Simulation summary

interstitial B at the coincidence interface of Si-terminated CoSi2(111) with β-Si3N4(0001), area per solute 0.49 nm², supercell with 4:1 surface cells, rotation angle 0°, in-plane strains in Si$_{3}$N$_{4}$ of -1.2% and -1.2%
functional: r2SCAN meta-GGA
remark: not checked against measurements; an idealized interface, with no sites tried inside the Si3N4; it's nearly two separate defects in one place; depends on the coverage, as the cell is narrow; the fracture surfaces are metastable
free-surface segregation energy from its most stable form, which pushes one Co off its site into an interstice, in bulk CoSi2 (negative if bound) (solute on the CoSi2 fracture surface): -0.27 eV